formula & space group & system & method & remark & result \\
\hline
Si₂GeC & Ama2, orthorhombic & - & GFN1-xTB (tight binding) & - & electronic DOS in a window of about ±0.4 eV centered on the Fermi energy 0.093 states/eV per atom; energy relative to the composition-weighted average of SiGe and SiC in their Ama2 forms -155.3 meV per atom \\
W₂MoCrN₄ & P3̄m1, trigonal & neutral vacant Mo site (VMo), 32 atoms per supercell & PBEsol & doubtful & electronic DOS in a window of about ±0.4 eV centered on the Fermi energy 0.484 states/eV per atom \\